## Ni₇PdFe₄ (P1̄)
PBEsol results
total magnetic moment per atom: 1.29 Bohr magnetons per atom

## rhombohedral vanadium trioxide, (101̄1) surface plane, 4.0-Å-thick slab
BEEF-vdW results
total magnetic moment per atom: 0.40 Bohr magnetons per atom

## Ta₂NiF₁₂ (P1̄), 2D form, 2-layer
rVV10 results
total magnetic moment per atom: 0.13 Bohr magnetons per atom

## FePrSi (P4/nmm), (100) surface plane, 4.0-Å-thick slab
PBEsol+SOC results
remark: doubtful
total magnetic moment per atom: 0.35 Bohr magnetons per atom